Computed values

Within r2SCAN+rVV10, HfPt2S3Se3 in Cm is found to have a directionally averaged hole effective mass (harmonic mean) of 0.353 m_e.
Nb6TeS in Pm-3 was studied in vdW-DF3-opt2, where its volume per atom equals 17.2 Å3/atom.
The (100) surface of YbFe2Ge2 in I4/mmm (3.9 Å film) was studied in PBEsol+SOC (remark: 4f moments left out), where its D(E) averaged from about 0.2 eV below to about 0.2 eV above E$_{F}$ equals 0.836 states/eV per atom, its maximum site-projected spin moment equals 1.888 μB and its magnitude of the largest atomic orbital magnetic moment equals 0.064 μB.
orthorhombic YSc$_{2}$Cu(110) surface in #63 (12.7 Å thick film) was studied in r2SCAN+rVV10, where its γ$_{surf}$ equals 1.58 J/m^2.
cubic Rb$_{3}$CrH$_{6}$ in #225 was studied in PBEsol, where its Voigt–Reuss–Hill shear modulus equals 13.59 GPa, its aggregate Young's modulus Y (VRH) equals 34.05 GPa, its elastic constant C$_{11}$ equals 50.73 GPa, its elastic constant C$_{12}$ equals 8.98 GPa, its elastic constant C$_{44}$ equals 10.13 GPa and its maximum site-projected spin moment equals 2.233 μB.
Aluminum-site silicon ($\mathrm{Si_{Al}}$) in C38-type manganese aluminum germanide (substitution level 1/8) was studied in mBEEF, where its D(E) averaged from about 0.4 eV below to about 0.4 eV above E$_{F}$ equals 0.371 states/eV per atom, its spin polarization near E$_{F}$ equals 29.25 %, its total magnetization of the cell equals 19.47 μB and its maximum site-projected spin moment equals 2.671 μB.
Within rVV10, monoclinic Pt$_{3}$TeS$_{2}$Se$_{3}$ in #8 is found to have a calculated band gap of 0.00 eV.
Within mTASK, tetragonal FeAlGe(001) surface in #129 (21.9 Å thick film) is found to have a work function of 3.41 eV.